DFT results

| crystal | space group | theory | energy of mixing from LiNaPb2Cl6 and LiNaPb2Br6 in the R3 structure [meV/atom] | hole mass (harmonic mean over directions) [m_e] |
|---|---|---|---|---|
| ordered Li0.5Na0.5PbBr2.5Cl0.5 | P1, No. 1 | DFT (PBEsol) | 0.267 | 1.329 |